Crystal & Symmetry & System & Method & Remark & Zero phonon line (hole capture at charge -1) [eV] & Relaxation energy (hole capture at charge -1) [eV] & Mean phonon energy (hole capture at charge -1) [meV] & Lower bound on the Huang Rhys factor (hole capture at charge -1) & Classical barrier to nonradiative capture (hole capture at charge -1) [eV] \\
\hline
orthorhombic CdSnAsP & I2_12_12_1 & As-site O & r2SCAN+rVV10 with HSE06 band edges & further charges may be stable & 0.53 & 0.30 & 17 & 17.2 & 0.04 \\